1. Hg4Mg2Se5Te in #8: DFT (LDA) (remark: doubtful: it includes the strain energy of another functional's geometry) energy of mixing from MgHg2Te3 and MgHg2Se3 in the Imm2 structure 14.22 meV/atom